Calculated properties

Sn2SSe3 (P-6m2)
functional: optB88-vdW
remark: doubtful: it includes the strain energy of another functional's geometry
E_f: -0.13 eV per atom

Zr4S5Se3, sheet, +3.2% biaxial strain in its plane
functional: HSE06@PBE
calculated lowest direct band-gap energy E_dir: 2.056 eV